Q: What does DFT-PBEsol give for wurtzite AlN [#186] (-2.4% uniaxial strain along [11-20], other dimensions held)?
A: The computed E_g (direct) is 4.383 eV.
When unstrained AlN (P63mc) is measured, the band gap is 6.3 eV (direct).

Task: estimate the DFT-PBE result for tetragonal CdBeSi2P4 [#82] (at 16 GPa).
Answer: computed E_g (direct) 1.223 eV

Q: What does DFT (LDA) give for Sr2PdCdO4 [P4/mmm]?
A: The E_f is -1.9 eV/atom.

Task: estimate the HSE06@PBE result for a freestanding sheet of CaH2O2 (+1.5% biaxial strain in its plane).
Answer: VBM depth below vacuum 6.4 eV